First-principles data

| Compound | System | Method | Remark | Thermochemical threshold Eth(0 K) [eV] |
|---|---|---|---|---|
| gas-phase ion-pair formation e⁻ + ZnH(SMe) → ZnH⁺ + SMe⁻ + e⁻ | - | CCSD(T)//ωB97X-D3(BJ) | not checked against measurements | 9.47 |
| gas-phase electron-impact dissociative ionization Y(SiH₃)₃ + e⁻ → SiH₃⁺ + Y(SiH₃)₂ + 2e⁻ | - | B2GP-PLYP-D3(BJ)//ωB97X-D3(BJ) | not checked against measurements | 10.36 |
| the gas-phase dissociative electron attachment e⁻ + GaMe(OSiMe3) → GaMe + OSiMe3⁻ | - | ωB97M-V//ωB97X-D3(BJ) | not checked against measurements | 0.11 |
| electron-attachment-induced fragmentation of vapor-phase SnF(NH₂)₃ into Sn(NH₂)₃⁻ and neutral F | - | ωB97M-V//ωB97X-D3(BJ) | not checked against measurements | 3.03 |
| gas-phase dissociative electron attachment e⁻ + Fe(acac) → Fe + acac⁻ | acac: acetylacetonato | ωB97M-V//ωB97X-D3(BJ) | not checked against measurements; a ground state's spin is unsure | 0.51 |
| gas-phase dissociative electron attachment e⁻ + HiPr-amd → iPr-amd⁻ + H | parent molecule: N,N'-diisopropylacetamidine | PBE0-D3(BJ)//ωB97X-D3(BJ) | not checked against measurements | 2.16 |
| gas-phase ion-pair formation e⁻ + P(NMe2) → P⁻ + NMe2⁺ + e⁻ | - | CCSD(T)//ωB97X-D3(BJ) | not checked against measurements; spin-contaminated; a ground state's spin is unsure; the ion is taken intact, though it has a lower isomer | 11.03 |
| gas-phase dissociative electron attachment e⁻ + Ge(NMe2)2 → Ge(NMe2)⁻ + NMe2 | - | ωB97M-V//ωB97X-D3(BJ) | not checked against measurements; a ground state's spin is unsure | 2.61 |